Calculated properties

* AlLa₂O₆Sc in P4/mmm: PBEsol hole mass (harmonic mean over directions) 0.742 m_e, shear modulus (Hill average) 70.29 GPa, Young's modulus (Hill average) 187.3 GPa, elastic constant C11 358.2 GPa, elastic constant C12 97.14 GPa
* KLa₂O₆Ta in P4mm: RPBE (remark: doubtful) hole mass (harmonic mean over directions) 3.230 m_e
* MoSe₅Te₃W₃ in P3m1, +1.5% shear strain between [11-20] and [0001]: rev-vdW-DF2 (remark: doubtful) hole mass (harmonic mean over directions) 1.256 m_e
* W3MoSe8 in P-6m2, +1% biaxial strain in the (0001) plane: PBEsol hole mass (harmonic mean over directions) 0.809 m_e
* scheelite-type GeHfO₄, -0.5% uniaxial strain along [100]: PBE (remark: doubtful) hole mass (harmonic mean over directions) 1.419 m_e
* AlO₂Rb in Fd3̄m: PBEsol (remark: doubtful) hole mass (harmonic mean over directions) 1.719 m_e
* Ge₂SeTe, 2D slab, -1% uniaxial strain in its plane, at right angles to a shortest lattice vector: LDA+SOC hole mass (harmonic mean over directions) 0.216 m_e
* Sn3GeSi2N8 in Pm: PBE (remark: doubtful) hole mass (harmonic mean over directions) 1.951 m_e
* BN₂Sb in R3: PBE+D3(BJ) (remark: doubtful) hole mass (harmonic mean over directions) 3.221 m_e
* HgSe₆Zn₅ in Pm, -1% biaxial strain in the (001) plane: LDA hole mass (harmonic mean over directions) 0.168 m_e, energy relative to the unstrained cell 1.848 meV/atom, mean in-plane stress, positive in tension -1.307 GPa
* BiGa₂SbTe₆, 2D slab: LDA hole mass (harmonic mean over directions) 0.666 m_e
* BiLi₂S₄Sc in C2/m: PBEsol hole mass (harmonic mean over directions) 0.683 m_e